DFT results

EAM (force field) run on Mo4Ti(0001) in R-3m, 13.6 Å thick finished: surface energy per unit area = 2.76 J/m²
MS-PBEl run on AlCu(010) in P2_1/m, 6.0 Å thick (remark: doubtful: it includes the strain energy of another functional's geometry) finished: surface energy per unit area = 1.45 J/m²
HSE06 run on CdPbS3Sn(11-20) in P3m1, 6.0 Å thick finished: surface energy per unit area = 0.34 J/m²
MACE-MPA-0 (machine-learned potential) run on CoCu2(111) in Fm-3m, 9.4 Å thick finished: surface energy per unit area = 0.85 J/m²
PBEsol run on BaPtSrZn(11-20) in R3m, 8.9 Å thick finished: surface energy per unit area = 0.60 J/m²
r²SCAN+SOC run on SrPo in Fm-3m, (001) surface, 16.9 Å film finished: surface energy per unit area = 0.31 J/m²
r2SCAN run on ordered W1.5Mo0.5Cr(110) in P4/mmm, 4.3 Å thick finished: surface energy per unit area = 3.24 J/m²
PBEsol run on CHf2N4Ti3(110) in I4mm, 4.4 Å thick finished: surface energy per unit area = 1.70 J/m²
r2SCAN run on CaHPZn(11-20) in R-3m, 8.0 Å thick finished: surface energy per unit area = 0.81 J/m²
MACE-MPA-0 (machine-learned potential) run on CaO(0001) in P6_3/mmc, 9.5 Å thick finished: surface energy per unit area = 0.54 J/m² [expt.: CaO (Fm-3m): mean surface energy 1.31 J/m² (298 K, surface enthalpy)]
r²SCAN+SOC run on Au3Sb2Sn(100) in I4/mmm, 4.0 Å thick (remark: doubtful: it includes the strain energy of another functional's geometry) finished: surface energy per unit area = 0.50 J/m²
LDA run on HfO4Zn2(010) in Pbam, 9.6 Å thick (remark: doubtful: it includes the strain energy of another functional's geometry) finished: surface energy per unit area = 0.57 J/m²